DFT results

crystal	space group	system	functional	remark	result
GeSi3	P-4m2	P on Si's site, an ordered alloy, on the 1c site with 4 Si neighbours at a mean 2.36 Å	DD-RSH-CAM	a further charge may be stable; this method missed its lab check	highest stable charge 1 e; lowest stable charge 0.00 e
4H-SiC	P63mc	Li on Si's site, on the 2a site with 4 C neighbours at a mean 1.88 Å	DD-RSH-CAM	a charge may not be stable	highest stable charge 1 e; lowest stable charge -3 e
α-Al2O3	-	H-on-O substitution (HO)	r2SCAN with HSE06 band edges	the carriers may be the host's own; a further charge may be stable; this method missed its lab check	highest stable charge 1 e; lowest stable charge -1 e
cubic SrTiO3	-	interstitial Cl atom (Cl_i)	DD-RSH-CAM	a lower state may be missing; the guest may have taken a host atom's site; this method missed its lab check	highest stable charge 1 e; lowest stable charge -1 e
bixbyite In2O3	-	Rh-on-In substitution (RhIn), Wyckoff 8a site, 6-fold coordinated by O, mean neighbour distance 2.18 Å	r2SCAN with HSE06 band edges	the carriers may be the host's own; a charge may not be stable; a further charge may be stable	highest stable charge 3 e
zinc-blende InAs	F-43m	S on As's site	r2SCAN+rVV10 with HSE06 band edges	a further charge may be stable; this method missed its lab check	highest stable charge 1 e; lowest stable charge 0.00 e
ZrO2	P42/nmc	Ga on Zr's site	r2SCAN with HSE06 band edges	this method missed its lab check	highest stable charge 1 e
cubic InP	F-43m	Mo-on-In substitution (MoIn)	DD-RSH-CAM	-	highest stable charge 1 e; lowest stable charge 0.00 e
wurtzite CdS	P6_3mc	Al-on-Cd substitution (AlCd)	r2SCAN+rVV10 with HSE06 band edges	this method missed its lab check	highest stable charge 1 e; lowest stable charge 0.00 e
β-Ga2O3	C2/m	Li-on-Ga substitution (LiGa), at the 4i position with 4 O nearest neighbours at 1.85 Å on average	r2SCAN with HSE06 band edges	a further charge may be stable	highest stable charge 0.00 e
HfZrO4	Cmmm	B-on-O substitution (BO), 4j position with 2 Hf + 1 Zr coordination, d_mean = 2.10 Å	DD-RSH-CAM	a further charge may be stable	highest stable charge 5 e; lowest stable charge -3 e
alpha-quartz GeO2	P3_121	Fe-on-Ge substitution (FeGe)	r2SCAN with HSE06 band edges	a further charge may be stable; the carriers may be the host's own; a charge may not be stable; this method missed its lab check	highest stable charge 2 e